At the r²SCAN level, Ag2As2S3Te2Se [Cm] (remark: doubtful: it includes the strain energy of another functional's geometry) shows an energy of mixing ΔE_mix (reference states: Ag2As2S3Te3 and Ag2As2S3Se3, both in space group Cm) of 5.606 meV atom⁻¹.